{"compound": "Ti2ZnN", "space_group": "P63/mmc", "system": "H substituting for N, 1 in 8", "method": "MS-PBEl", "density of states N(E) averaged over approximately E_F ± 0.4 eV [states/eV per atom]": 0.586}
{"compound": "ScCu₅", "space_group": "F4̄3m, cubic", "system": "Mg replacing Sc (Mg_{Sc}), 25% Mg", "method": "OFR2", "density of states N(E) averaged over approximately E_F ± 0.4 eV [states/eV per atom]": 0.491}
{"compound": "Sr2Au4InGa3", "space_group": "P-4m2", "system": "neutral Ga vacancy (4-fold site), 30-atom cell", "method": "HSE06 hybrid DFT", "density of states N(E) averaged over approximately E_F ± 0.4 eV [states/eV per atom]": 0.393}
{"compound": "InAlAs2", "space_group": "Amm2", "system": "Sn substituting for In (8-fold site), 1 in 12", "method": "DFT (PBEsol)", "density of states N(E) averaged over approximately E_F ± 0.4 eV [states/eV per atom]": 0.334}
{"compound": "Cu2OCl2", "space_group": "Fddd", "system": "S substituting for Cl, 12.5% S", "method": "SCAN", "density of states N(E) averaged over approximately E_F ± 0.4 eV [states/eV per atom]": 0.578}
{"compound": "Rh₂NiAl", "space_group": "P4/mmm, tetragonal", "system": "Si replacing Al (Si_{Al}), 1 in 8", "method": "r2SCAN meta-GGA", "remark": "doubtful: the average over energy may be far from the value at the Fermi level itself, and can even change the other way", "density of states N(E) averaged over approximately E_F ± 0.4 eV [states/eV per atom]": 0.880}
{"compound": "ordered Ta₀.₅Nb₀.₅C", "space_group": "P31m, trigonal", "system": "neutral Ta-site vacancy (V_{Ta}) (3-fold site), 36-atom cell", "method": "r²SCAN+SOC", "density of states N(E) averaged over approximately E_F ± 0.4 eV [states/eV per atom]": 0.389}
{"compound": "Ca₂AlO₄", "space_group": "I4/mmm, tetragonal", "system": "neutral Ca self-interstitial (Caᵢ), 35-atom cell", "method": "DFT (PBEsol)", "density of states N(E) averaged over approximately E_F ± 0.4 eV [states/eV per atom]": 0.615}
{"compound": "CsCl-type CoSi", "space_group": "Pm3̄m, cubic", "system": "Au replacing Co (Au_{Co}), 1 in 16", "method": "optB88-vdW", "density of states N(E) averaged over approximately E_F ± 0.4 eV [states/eV per atom]": 0.720, "spin polarization near the Fermi level [%]": -28.57, "M_tot per cell [Bohr magnetons]": 6.281, "largest local magnetic moment (spin contribution) [Bohr magnetons]": 0.536}
{"compound": "LaPdGa", "space_group": "P6̄m2, hexagonal", "system": "Pt replacing Pd (Pt_{Pd}), 5.56% Pt", "method": "r2SCAN meta-GGA", "density of states N(E) averaged over approximately E_F ± 0.4 eV [states/eV per atom]": 0.720}
{"compound": "TaWCr₄", "space_group": "F4̄3m, cubic", "system": "neutral Ta-site vacancy (V_{Ta}), 24-atom cell", "method": "WC", "density of states N(E) averaged over approximately E_F ± 0.4 eV [states/eV per atom]": 0.966}
{"compound": "Y₂PtNiC", "space_group": "P4/mmm, tetragonal", "method": "DFT (PBEsol)", "density of states N(E) averaged over approximately E_F ± 0.4 eV [states/eV per atom]": 0.495}
{"compound": "lautite (CuAsS)", "system": "P replacing As (P_{As}), 1 in 16", "method": "r2SCAN meta-GGA", "density of states N(E) averaged over approximately E_F ± 0.4 eV [states/eV per atom]": 0.073}
{"compound": "CrRu₂", "space_group": "Pnma, orthorhombic", "method": "HSE06 hybrid DFT", "density of states N(E) averaged over approximately E_F ± 0.4 eV [states/eV per atom]": 0.515}
{"compound": "BaCuZnAl", "space_group": "R3m, rhombohedral", "system": "Ge replacing Al (Ge_{Al}), 1 in 8", "method": "DFT (PBEsol)", "density of states N(E) averaged over approximately E_F ± 0.4 eV [states/eV per atom]": 0.558}
{"compound": "TiMo₃S₇Se", "space_group": "Pm, monoclinic", "system": "neutral Mo-site vacancy (V_{Mo}) (next to 4 S and 2 Se), 24-atom cell", "method": "r2SCAN meta-GGA", "remark": "doubtful: the cell, or its vacuum, may be too small for this result", "density of states N(E) averaged over approximately E_F ± 0.4 eV [states/eV per atom]": 0.436}
{"compound": "Ta2MoZnGa", "space_group": "Pmc21", "method": "SG4", "density of states N(E) averaged over approximately E_F ± 0.4 eV [states/eV per atom]": 0.363}
{"compound": "V₃Au₂", "space_group": "I4/mmm, tetragonal", "system": "neutral vanadium-site vacancy (v_{V}) (8-fold site), 25-atom cell", "method": "HSE06 hybrid DFT", "density of states N(E) averaged over approximately E_F ± 0.4 eV [states/eV per atom]": 0.603}
{"compound": "FeCo₆P₄", "space_group": "P6̄m2, hexagonal", "method": "mBEEF", "remark": "not the ground state", "density of states N(E) averaged over approximately E_F ± 0.4 eV [states/eV per atom]": 0.499, "spin polarization near the Fermi level [%]": -34.02, "largest local magnetic moment (spin contribution) [Bohr magnetons]": 2.961}
{"compound": "Pt₄AuCu", "space_group": "P4/mmm, tetragonal", "system": "neutral Cu-site vacancy (V_{Cu}), 24-atom cell", "method": "r²SCAN+SOC", "density of states N(E) averaged over approximately E_F ± 0.4 eV [states/eV per atom]": 0.985}
{"compound": "Zr₆C₅O", "space_group": "C2/m, monoclinic", "system": "N replacing C (N_{C}) (site 1 of 3), 1 in 20", "method": "r2SCAN meta-GGA", "density of states N(E) averaged over approximately E_F ± 0.4 eV [states/eV per atom]": 0.217}
{"compound": "WCo₅PtAl", "space_group": "Amm2, orthorhombic", "method": "r2SCAN meta-GGA", "density of states N(E) averaged over approximately E_F ± 0.4 eV [states/eV per atom]": 0.815, "spin polarization near the Fermi level [%]": -32.33, "largest local magnetic moment (spin contribution) [Bohr magnetons]": 1.709}
{"compound": "Cr2RhN", "space_group": "P-6m2", "system": "neutral Rh vacancy, 36-atom cell", "method": "DFT-LDA", "density of states N(E) averaged over approximately E_F ± 0.4 eV [states/eV per atom]": 0.992}
{"compound": "Zr4GaPN2", "space_group": "P-6m2", "system": "neutral P vacancy, 32-atom cell", "method": "DFT (PBEsol)", "density of states N(E) averaged over approximately E_F ± 0.4 eV [states/eV per atom]": 0.353}
{"compound": "Y₂Pt₃ZnGa₄", "space_group": "C222, orthorhombic", "method": "optB88-vdW", "density of states N(E) averaged over approximately E_F ± 0.4 eV [states/eV per atom]": 0.514}
{"compound": "TiPtPd₂", "space_group": "P4/mmm, tetragonal", "method": "r2SCAN meta-GGA", "remark": "doubtful: the average over energy may be far from the value at the Fermi level itself, and can even change the other way", "density of states N(E) averaged over approximately E_F ± 0.4 eV [states/eV per atom]": 0.629}
{"compound": "Ni₂Au₂In", "space_group": "C2/c, monoclinic", "method": "r2SCAN meta-GGA", "density of states N(E) averaged over approximately E_F ± 0.4 eV [states/eV per atom]": 0.618}
{"compound": "TaW₃S₅Se₃", "space_group": "Pm, monoclinic", "system": "neutral S-site vacancy (V_{S}) (site 5 of 5), 24-atom cell", "method": "r²SCAN+D3(BJ)-ATM", "remark": "doubtful: the average over energy may be far from the value at the Fermi level itself, and can even change the other way", "density of states N(E) averaged over approximately E_F ± 0.4 eV [states/eV per atom]": 0.128}
{"compound": "Ga₃Al₃N₅Sb", "space_group": "P3m1, trigonal", "system": "O replacing N (O_{N}) (site 1 of 5), 20% O", "method": "N12-SX", "density of states N(E) averaged over approximately E_F ± 0.4 eV [states/eV per atom]": 0.070}
{"compound": "CaCu₃Ir₄O₁₂", "space_group": "Im3̄, cubic", "system": "Au replacing Cu (Au_{Cu}), 1 in 6", "method": "HSE06 hybrid DFT", "density of states N(E) averaged over approximately E_F ± 0.4 eV [states/eV per atom]": 0.302}
{"compound": "LaPd4Al", "space_group": "Cmmm", "method": "HISS", "density of states N(E) averaged over approximately E_F ± 0.4 eV [states/eV per atom]": 0.270}
{"compound": "Rh4Co", "space_group": "I4/m", "system": "neutral Co vacancy, 30-atom cell", "method": "DFT (PBEsol)", "density of states N(E) averaged over approximately E_F ± 0.4 eV [states/eV per atom]": 1.400, "spin polarization near the Fermi level [%]": -2.56, "M_tot per cell [Bohr magnetons]": 9.856, "largest local magnetic moment (spin contribution) [Bohr magnetons]": 1.619}